DFT results

Br2IInK (P1) by DFT (LDA) (remark: doubtful: it includes the strain energy of another functional's geometry) -> KInI3–KInBr3 mixing energy (R3 endmembers as reference) 3.429 meV atom⁻¹
CoRhSnZn (F-43m), (110) surface plane, 6.4 Å thick film by DFT-PBEsol -> work function φ 4.75 eV
SrMg3Cu (P21/m), (110) surface, 8.1 Å film by DFT-HSE06 (remark: doubtful: it includes the strain energy of another functional's geometry) -> specific surface energy 0.67 J/m2
Al4P2AsSb (P3m1) by DFT-PBEsol -> harmonic average of the effective mass of holes over crystal directions 0.278 m_0, shear modulus (VRH average) 37.10 GPa, VRH-averaged elastic modulus E 95.00 GPa, elastic stiffness constant C11 126.7 GPa, elastic stiffness constant C12 48.91 GPa